Computed values

At the r2SCAN+D3(BJ) level, In_Al in HfRh4Zn2Al in P4/mmm (1 in 4) shows an average DOS within approximately ±0.4 eV of the Fermi level of 0.230 states/eV per atom. According to DFT-HSE06, Ta5Co in Cmmm has an average DOS within approximately ±0.2 eV of the Fermi level of 0.707 states/eV per atom. According to DFT-HSE06, Sn_P (next to 3 Al and 1 Ga) in Ga5Al3N6P2 in Cm (1 in 4) has an average DOS within approximately ±0.4 eV of the Fermi level of 0.026 states/eV per atom. At the DFT (LDA) level, Ti5Mo in P-1 shows an average DOS within approximately ±0.2 eV of the Fermi level of 1.275 states/eV per atom. At the BEEF-vdW level, Ni_Pt in Y3IrPtAgIn3 in P3 (1 in 6) shows an average DOS within approximately ±0.4 eV of the Fermi level of 0.565 states/eV per atom. According to DFT (LDA), a two-dimensional (2D) nanosheet of Mn2Ga2Se5 in P-3m1 (1 layer) (remark: not the ground state; doubtful) has a spin polarization near EF of -4.75 %. According to DFT-PBEsol, Se_As in InGaPAs in P2221 (1 in 8) has a substitution energy E_sub of 0.2 eV. At the LDA+U level, hexagonal Gd2O3 in P-3m1 shows a largest local magnetic moment (spin contribution) of 6.859 μ_B. At the r2SCAN+D3(BJ) level, Te_Se⁰ (site 1 of 3) in Hf3S2Se3Te in Cm (27-atom cell, from the pure elements) shows an energy of formation of 0.9 eV. At the rVV10 level, the (100) surface of Ag3PSe4 in Pmn21 (11.8 Å film) (remark: doubtful: it includes the strain energy of another functional's geometry) shows an E_surf of 0.4 J/m². According to DFT-r2SCAN, TiTaNi2Si2 in Amm2 has a mean atomic volume of 14 A^3/atom. According to MACE-MPA-0 (machine-learned potential), Rb5AuO2Te in P4/mmm has a mean atomic volume of 34 A^3/atom. According to vdW-DF2, a two-dimensional (2D) nanosheet of TaWReS6 in Cm (2 layers) has an ionization potential of 5.7 eV. According to DFT-r2SCAN, Zn_As (3-fold site) in Ca3Cu2Mn2As4 in P-3m1 (1 in 12) (remark: doubtful) has a net μ_spin per cell of 0.951 μ_B. According to BEEF-vdW, SnSiGe2Se8 in C2 has a me* of 0.36 m₀. According to DFT-PBEsol, a (100) slab of Sc2Ga3AlN6 in C2/m (9.1 Å film) has a CBM depth below vacuum of 3.1 eV. According to TM, a (100) slab of IrAsTe in Pmn21 (17.7 Å film) (remark: doubtful: it includes the strain energy of another functional's geometry) has an E_surf of 1.5 J/m². At the r2SCAN+D3(BJ) level, Pd substituting for Nb in 1T-NbS2 in P-3m1 (1 in 9) shows an average DOS within approximately ±0.4 eV of the Fermi level of 0.504 states/eV per atom. According to r2SCAN+rVV10, In_Mg in ringwoodite (magnesium orthosilicate) (1 in 16) has a substitution energy E_sub of 6.2 eV. According to TASK, Sr2Ca4SeTe5 in C2/m has a computed energy gap of 2.9 eV. According to WC, Cd_In (6-fold site) in barium indate in Pmm2 (12.5% Cd) (remark: doubtful) has a net μ_spin per cell of 0.000 μ_B and a largest local magnetic moment (spin contribution) of 0.000 μ_B. According to HSE06+D3(BJ), In2Sb4Se4Te5 in Cm (remark: doubtful: it includes the strain energy of another functional's geometry) has a ΔEf of -0.2 eV/atom. According to AM05, Va_Ag⁰ in Ca4AuAgN2 in Pm (32-atom cell) (remark: doubtful: the moment doesn't fit the electron count, so bands are partly filled on this k-mesh) has a net μ_spin per cell of 0.625 μ_B and a largest local magnetic moment (spin contribution) of 0.017 μ_B. At the DFT (LDA) level, a (100) slab of YScSb2 in Pmmn (8.4 Å film) shows a work function of 4.3 eV. According to r2SCAN+SOC, Va_Te⁰ (site 3 of 4) in Zr3TiTe8 in C2/m (24-atom cell, from the pure elements) (remark: doubtful: it includes the strain energy of another functional's geometry) has an energy of formation of 2.9 eV. According to r2SCAN+rVV10, N_O (next to 1 W) in h-tungsten trioxide in P63/mcm (1 in 18) has a substitution energy E_sub of 5.0 eV. According to DFT-HSE06, Au substituting for Pt in MnPt2Ag in P2/m (1 in 16) has an average DOS within approximately ±0.4 eV of the Fermi level of 0.315 states/eV per atom, a net μ_spin per cell of 0.000 μ_B and a largest local magnetic moment (spin contribution) of 4.394 μ_B. According to HSE12s, Ti2Cr2C3 in C2/m has a computed energy gap of 0.0 eV. At the DFT-PBEsol level, the (11-20) surface of InGaP2 in P3m1 (6.0 Å film) shows an ionization potential of 5.5 eV. According to vdW-DF2, a (101) slab of Y3RuAu2 in P4/mmm (9.9 Å film) (remark: doubtful: it includes the strain energy of another functional's geometry) has an E_surf of 1.1 J/m². According to DFT-r2SCAN, a (110) slab of LaNiAu2 in Cmcm (11.5 Å film) has an E_surf of 1.2 J/m². At the r2SCAN+SOC level, SrMgInAl2 in Imm2 shows an average DOS within approximately ±0.4 eV of the Fermi level of 0.267 states/eV per atom.